Simulation summary

GeO, substitutional Al impurity at the Ge site in a sheet, 25% Al doping by PBEsol (remark: doubtful) -> electron affinity 3.34 eV
HgCd4SeTe4 in Imm2 by r²SCAN -> bulk modulus 42 GPa
intermetallic Ru2Co5Cu5 in P3m1, substitutional Au impurity at the Co site (site 5 of 5), 6.67% Au doping by r²SCAN -> density of states within about 0.4 eV of the Fermi level 0.677 states/eV per atom, spin polarisation near the Fermi level -17.87 %, net spin moment of the cell 26.45 μB, largest spin moment on one atom 1.953 μB
Mg2BN2Br, (010) slab, approximately 10 Å thick, with Ga on the outermost B sites by PBEsol -> ionization potential 5.04 eV